DFT results

1. LiGe2Te3 (No. 12): r2SCAN+rVV10 bulk modulus 25 GPa